* In2Se5 [I4/m, No. 87], (100) slab, 7.3 Å film: DFT-PBEsol specific surface energy 0.22 J m-2
* Zr3IrNi2Zn3 [P-62m, No. 189], (10-10) slab, 6.1 Å film: vdW-DF2 (remark: doubtful: it includes the strain energy of another functional's geometry) specific surface energy 1.58 J m-2
* Sn2HgBi2 [P-1, No. 2], (001) slab, 17.2 Å film: OFR2 (remark: doubtful: it includes the strain energy of another functional's geometry) specific surface energy 0.52 J m-2
* Cs2MoOCl5 [I4mm, No. 107], (100) slab, 10.7 Å film: DFT (LDA) (remark: doubtful: it includes the strain energy of another functional's geometry) specific surface energy 0.17 J m-2
* LuFeNO [P4/mmm, No. 123], (110) slab, 4.6 Å film: PET-OMat-S (machine-learned potential) specific surface energy 0.77 J m-2
* ScTa2Ru [Immm, No. 71], (010) slab, 6.7 Å film: DFT (LDA) (remark: doubtful: it includes the strain energy of another functional's geometry) specific surface energy 2.66 J m-2
* LuPtP [P-6m2, No. 187], (11-20) slab, 8.1 Å film: DFT-PBEsol specific surface energy 1.64 J m-2
* Y4PdNi [C2/c, No. 15], (001) slab, 10.2 Å film: DFT-HSE06 (remark: doubtful: it includes the strain energy of another functional's geometry) specific surface energy 0.99 J m-2
* MgLaSi2 [I41/amd], (110) surface, 6.0 Å film: DFT-r2SCAN specific surface energy 1.06 J m-2
* Rh5Pt2 [I4/mmm, No. 139], (101) slab, 8.0 Å film: DFT-HSE06 (remark: doubtful: it includes the strain energy of another functional's geometry) specific surface energy 2.40 J m-2
* calcium hafnium oxide [R-3, No. 148], (11-20) slab, 5.5 Å film: SevenNet-0 (machine-learned potential) specific surface energy 1.06 J m-2
* L12 YPd3 [Pm-3m, No. 221], (111) slab, 9.4 Å film: MEAM (force field) specific surface energy 2.35 J m-2
* Sc4RhCu2Ga [R-3m, No. 166], (10-10) slab, 5.3 Å film: DFT-r2SCAN specific surface energy 1.59 J m-2
* Pt4Pd5Zn [Pmmm, No. 47], (110) slab, 4.5 Å film: DFT-PBEsol specific surface energy 1.73 J m-2
* YRu2GeSi [I4mm, No. 107], (100) slab, 8.3 Å film: optB88-vdW (remark: doubtful: it includes the strain energy of another functional's geometry) specific surface energy 2.15 J m-2
* CsRbHOCl [Cm, No. 8], (010) slab, 8.6 Å film: N12 (remark: doubtful: it includes the strain energy of another functional's geometry) specific surface energy 0.13 J m-2
* LaYAgAl [P4mm, No. 99], (110) slab, 7.6 Å film: DFT-HSE06 (remark: doubtful: it includes the strain energy of another functional's geometry) specific surface energy 1.01 J m-2
* YRh2Zn4 [P42/mnm, No. 136], (100) slab, 3.7 Å film: PET-OMat-S (machine-learned potential) specific surface energy 1.23 J m-2
* BaY3Ru [Pmma, No. 51], (001) slab, 19.9 Å film: HISS (remark: doubtful: it includes the strain energy of another functional's geometry) specific surface energy 0.56 J m-2
* V5Pt4Ni [P4/mmm], (101) surface, 10.5 Å film: DFT-r2SCAN specific surface energy 2.80 J m-2
* NbFe4Pt5 [P4/mmm, No. 123], (101) slab, 10.8 Å film: MACE-MPA-0 (machine-learned potential) specific surface energy 2.09 J m-2
* PrTeCl [P4/nmm, No. 129], (100) slab, 4.4 Å film: PBEsol+SOC specific surface energy 0.30 J m-2
* Cd5OS4 [I-4m2], (100) surface, 4.1 Å film: DFT (LDA) (remark: doubtful: it includes the strain energy of another functional's geometry) specific surface energy 0.49 J m-2
* Fe2Pd7 [Fmmm], (010) surface, 11.3 Å film: DFT-PBEsol specific surface energy 1.78 J m-2
* RbInPo [Cmcm], (001) surface, 8.3 Å film: MS0 (remark: doubtful: it includes the strain energy of another functional's geometry) specific surface energy 0.29 J m-2
* Y2SnTe4 [C2/m, No. 12], (001) slab, 13.5 Å film: DFT-PBEsol specific surface energy 0.89 J m-2
* PtCu4Ga [P-3m1], (10-10) surface, 7.2 Å film: DFT-r2SCAN specific surface energy 1.15 J m-2
* Cr2Ag2SbS6 [C2/m, No. 12], (010) slab, 10.7 Å film: DFT-r2SCAN specific surface energy 0.55 J m-2
* IrAl3 [P42/mnm, No. 136], (100) slab, 13.1 Å film: r²SCAN+D3(BJ) specific surface energy 2.27 J m-2
* Pt2CuIn4 [R-3m, No. 166], (11-20) slab, 10.7 Å film: DFT-HSE06 (remark: doubtful: it includes the strain energy of another functional's geometry) specific surface energy 0.88 J m-2
* TiRu2Pt2Al3 [P4mm, No. 99], (110) slab, 10.9 Å film: DFT-r2SCAN specific surface energy 1.83 J m-2
* CaZrIr2Al [I-4m2, No. 119], (100) slab, 8.4 Å film: vdW-DF3-opt1 (remark: doubtful: it includes the strain energy of another functional's geometry) specific surface energy 1.57 J m-2